With PBEsol on r²SCAN geometries, we obtain for La on Mo's site (1.6 Å into the amorphous SiO2 from the electrode's outer plane; nearest its centre are La at 0.0 Å, O at 2.2 Å and O at 2.5 Å) in a stack of amorphous SiO2 between Mo(110) electrodes with 1.8 more O per nm² (remark: atoms' shifts narrowly missed their lab check; one small model of the interface; the stack has a lower, rebuilt form; includes a wider rearrangement of the stack; atoms move off their sites) a change in initial-state Mo 3d binding energy caused by the defect at one atom 3.1 Å from its centre of -0.40 eV, a change in initial-state Si 2p binding energy caused by the defect at one atom 3.2 Å from its centre of 0.44 eV, a change in initial-state O 1s binding energy caused by the defect at one atom 3.3 Å from its centre of 0.48 eV, a change in initial-state Mo 3d binding energy caused by the defect at one atom 3.4 Å from its centre of -0.26 eV, a change in initial-state Mo 3d binding energy caused by the defect at one atom 3.5 Å from its centre of -0.07 eV and a change in initial-state Si 2p binding energy caused by the defect at one atom 3.5 Å from its centre of 0.22 eV.